Simulation summary

GGA-PBEsol run on FePb2 (No. 140) finished: elastic constant C13 = 45.96 GPa, elastic constant C33 = 134.4 GPa, elastic constant C44 = 32.02 GPa, largest spin moment on one atom = 2.531 μB, Poisson's ratio (Hill average) = 0.270, longitudinal speed of sound in a polycrystal = 3.108 km/s